clean Si(001)-2×1, band of the wag of PH2 bonded to Si (one mode per cell) at the reacting site after the step PH3(g) → PH2* + H* (at the two atoms of one dimer (bare Si and bare Ge)), 2.4 nm² cell; DFT (PBEsol) (remark: not checked against measurements; the product may have lower forms); infrared intensity I_⊥ (per cell, field perpendicular to the surface plane) 1.5 km/mol
a-SiO2 terminated by OH at an areal density of 4.1 nm⁻², band of the bend of OH bonded to Si (mixed with the motion of the slab's own bonds; Si-O stretch of OH bonded to Si; one mode per cell) at the reacting site after the step O-H* + SiH2I2 → O-SiH2I* + HI, 1.5 nm² surface cell; DFT (PBEsol) (remark: not checked against measurements; one small patch, and a learned potential made the glass; the product may have lower forms); infrared intensity I_⊥ (per cell, field perpendicular to the surface plane) 0.5 km/mol